Simulation summary

hexagonal Nb4VC2N3 (P-6m2) (-1.5% [11-20] uniaxial strain) was studied in PBE+SOC, where its DOS near EF (about ±0.2 eV) equals 0.482 states/eV per atom.
Within vdW-DF-cx, tetragonal Li2FeNiO4 (I-4m2) (under biaxial strain of -1.6% in the (110) plane) is found to have a DOS near EF (about ±0.2 eV) of 0.624 states/eV per atom, a spin polarization near EF of -51.58 % and a highest spin magnetic moment among all atomic sites of 2.670 Bohr magnetons.
Within rSCAN, Zn3SSeTe (P3m1) is found to have a DOS near EF (about ±0.2 eV) of 0.188 states/eV per atom.
Within PBEsol, monoclinic Sr2HfRuO6 (C2/m) is found to have a DOS near EF (about ±0.2 eV) of 0.268 states/eV per atom and a spin polarization near EF of -92.74 %.
monoclinic Fe7Ni (C2/m) (+1.6% [100] uniaxial strain) was studied in PBEsol, where its DOS near EF (about ±0.2 eV) equals 0.866 states/eV per atom, its spin polarization near EF equals -10.16 % and its highest spin magnetic moment among all atomic sites equals 2.528 Bohr magnetons.
Within PBEsol, tetragonal LaRu2Ge2 (I4/mmm) (under biaxial strain of -2% in the (110) plane) is found to have a DOS near EF (about ±0.2 eV) of 0.456 states/eV per atom, a strain-induced change in total energy of 12.65 meV per atom and a mean in-plane normal stress in the tension-positive convention of -5.681 GPa.
Within r²SCAN, rhombohedral Ru3Nb2N5 (R-3m) is found to have a DOS near EF (about ±0.2 eV) of 0.621 states/eV per atom.
Within r²SCAN, beta-brass (CuZn) (Pm-3m) is found to have a DOS near EF (about ±0.2 eV) of 0.237 states/eV per atom, a ⟨vF⟩ of 14.06 10⁵ m/s, a modulus of rigidity (Hill average) of 38.68 GPa, a polycrystalline Young's modulus (Hill) of 105.7 GPa, a c11 of 141.8 GPa and a c12 of 127.0 GPa. In the lab, it shows a shear modulus of 36.9 GPa (298 K, Hill average of single-crystal elastic constants, ultrasonic), a C11 of 129.1 GPa (bcc, single crystal, ordered) and a C12 of 109.1 GPa (beta-brass, single crystal, 298 K, ultrasonic pulsing). In the lab, CuZn (bcc) shows a Young's modulus of 98.067 GPa (polycrystal).
Within r²SCAN, rhombohedral Si2CGe (R3m) is found to have a DOS near EF (about ±0.2 eV) of 0.179 states/eV per atom.
hexagonal HfNbN2 (P-6m2) was studied in PBEsol, where its DOS near EF (about ±0.2 eV) equals 0.348 states/eV per atom and its ⟨vF⟩ equals 4.566 10⁵ m/s.
Within PBEsol, orthorhombic calcium iridate (Cmcm) is found to have a DOS near EF (about ±0.2 eV) of 0.563 states/eV per atom, a spin polarization near EF of -11.64 % and a highest spin magnetic moment among all atomic sites of 0.271 Bohr magnetons.
Bi2Pd (I4/mmm) was studied in LDA, where its DOS near EF (about ±0.2 eV) equals 0.429 states/eV per atom and its ⟨vF⟩ equals 8.411 10⁵ m/s.